Computed values

r2SCAN+rVV10 run on amorphous SiO2 with 4.1 OH per nm², band of the symmetric Si-C stretch of CH3 bonded to Si (mixed with the motion of the slab's own bonds; symmetric Si-O stretch of O bonded to two Si; one mode per cell) at the reacting site after the step O-H* + SiMe3(NMe2) → O-SiMe2(NMe2)* + CH4, 1.5 nm² cell (remark: such values missed their lab check in r2SCAN+rVV10; one small patch, and a learned potential made the glass; noisy force constants; the product may have lower forms; less sure, as it couples to atoms that were held) finished: harm. freq. = 728 cm⁻¹